- an O vacancy holding one H in amorphous In2O3 (in cells of 150 atoms): DD-PBE0 (remark: a learned potential made the glass; not checked against measurements) site-to-site standard deviation of the H incorporation energy into the vacancy from H2 gas, per H, q = 0 (empty) and q = +1 (filled), EF at the CBM 0.58 eV, site-to-site standard deviation of the H incorporation energy into the vacancy from H2 gas, per H, q = +2 (empty) and q = +1 (filled), EF at the CBM 0.26 eV